Computed values

La3PdPtGe2 (C2/c)
functional: r2SCAN+D3(BJ)+SOC
remark: doubtful: it includes the strain energy of another functional's geometry
energy of mixing from La3Pd2Ge2 and La3Pt2Ge2 in the Immm structure: 0.690 meV/atom